Calculated properties

r2SCAN predicts that Ti2Pd3Au4 (space group C2/m) has a second-order elastic constant C46 of -2.7 GPa. r2SCAN gives tetragonal SrPd2Al2 (space group P4/nmm, no. 129) a second-order elastic constant C11 of 124 GPa, a second-order elastic constant C12 of 59.4 GPa, a second-order elastic constant C13 of 74.7 GPa, a second-order elastic constant C33 of 107 GPa, a second-order elastic constant C44 of 32.7 GPa and a second-order elastic constant C66 of 14.5 GPa.